{"compound": "amorphous InGaZnO4", "system": "O atom (bonded to 1 Ga and 2 Zn; 3.26 Å from the defect) at an O vacancy (charge +2; the missing O was bonded to 1 Ga and 2 Zn; nearest metals Zn at 1.9 Å, Ga at 2.1 Å, Zn at 2.6 Å, Zn at 2.8 Å and Zn at 3.3 Å)", "method": "r2SCAN meta-GGA", "remark": "not checked against measurements; a learned potential made the glass; without the cell's charged background, about 0.2 eV higher per unit of positive charge; with the core hole its sign may differ", "initial-state O 1s binding-energy shift (relative to its element's mean in the defect-free film) [eV]": -0.12, "initial-state O 1s binding-energy shift (relative to the same atom without the defect) [eV]": 0.29}
{"compound": "solid Fe(tmeda)(hfac)2", "system": "molecular crystal, space group C2/c, 2 formula units per primitive cell", "method": "rev-vdW-DF2", "remark": "this method missed its lab check on differences between like compounds; this functional's sublimation energies depend on the pseudopotentials", "static sublimation energy (no vibrations) [kJ/mol]": 125.3, "sublimation enthalpy at 298 K (estimated as the static energy minus 2RT) [kJ/mol]": 120.4, "energy to separate the crystal into unrelaxed molecules [kJ/mol]": 130.4, "energy change of a free molecule on relaxing from its shape in the crystal [kJ/mol]": -5.1}
{"compound": "adsorbate-free Cu (111) facet", "system": "C atom (bonded to H, O and C) of intact adsorbed MeCHO, coverage 1.14 per nm²", "method": "r2SCAN ΔSCF on r2SCAN+rVV10 geometries", "remark": "not checked against measurements", "core-level C 1s binding-energy shift (relative to C bonded to H, O and C in gaseous MeCHO, after adding the adsorbate-free surface's work function) [eV]": -3.34, "initial-state part of the C 1s shift (relative to C bonded to H, O and C in gaseous MeCHO, after adding the adsorbate-free surface's work function) [eV]": 1.66, "final-state (screening) part of the C 1s shift (relative to C bonded to H, O and C in gaseous MeCHO, after adding the adsorbate-free surface's work function) [eV]": -5.00}
{"compound": "vapor-phase elimination of atomic I from CH₂I₂ to give CH₂I", "method": "B2GP-PLYP-D3(BJ)//ωB97X-D3(BJ)", "remark": "not checked against measurements", "bond dissociation energy at 0 K [eV]": 2.13}
{"compound": "wurtzite gallium nitride", "system": "vacant Ga site, net spin 0 μB at charge +1 and 1 μB at charge 0, in a metastable form at charge 0", "method": "DD-r2SCAN", "remark": "the spin is unsure; may be a broken-symmetry spin state; such values missed their lab check", "vertical emission energy if radiative (electron capture at charge +1) [eV]": 2.04, "vertical photoionization energy (electron release from charge 0) [eV]": 3.25, "vertical emission energy if radiative (hole capture at charge 0) [eV]": 0.44, "vertical photoionization energy (hole release from charge +1) [eV]": 1.65}
{"compound": "HfZrO₄ (HZO)", "space_group": "Pc", "system": "complex formed by a C-for-O substitution and interstitial H, polar orthorhombic phase, Hf and Zr in alternate (001) planes, charge 0, spin 1/2, on the O site with 2 Hf and 1 Zr at a mean 2.11 Å, about C1 symmetry, nucleus: H with 1 C at 1.10 Å, 1 Zr at 2.43 Å and 2 Hf at 2.48 to 2.54 Å, part of the defect, 1.1 Å from the atom with the most spin", "method": "HSE06 hybrid DFT", "remark": "this charge is never the stable one", "isotropic ¹H hyperfine coupling a [MHz]": -19.9, "axial ¹H hyperfine coupling b (A∥ = a + 2b) [MHz]": -15.8, "net spin on the atom (in its Voronoi cell) [electrons]": 0.059, "net s spin on the atom (in its PAW sphere) [electrons]": -0.005, "net p spin on the atom (in its PAW sphere) [electrons]": 0.005}
{"compound": "gaseous GeF4(NMe3)", "system": "name: tetrafluoro(trimethylamine)germanium", "method": "B2GP-PLYP-D3(BJ)//ωB97X-D3(BJ)", "remark": "not checked against measurements", "vertical ionization energy [eV]": 11.52, "adiabatic ionization energy (the cation is in loosely held pieces) [eV]": 8.53, "adiabatic electron affinity [eV]": 0.59, "anion vertical detachment energy [eV]": 2.66}
{"compound": "O vacancy in amorphous Al₂O₃ stack with Ru(0001) electrodes", "system": "5.4 Å from the electrode's outer plane at interface 1, in the amorphous Al2O3, at a site bonded to 3 Al, 10.5×10¹³ per cm²", "method": "HSE06 hybrid DFT", "remark": "one site in one model; only metastable here; includes a wider rearrangement of the stack; includes a false magnetism of the electrode; far spins add noise; not checked against measurements", "formation energy at the electrode's Fermi level (against O2 molecules) [eV]": 6.20, "scavenging energy to move this site's O into the electrode (negative if favourable) (between the electrode's inner atoms) [eV]": 7.29, "energy to move this site's O to the nearer interface (negative if favourable) [eV]": 3.17}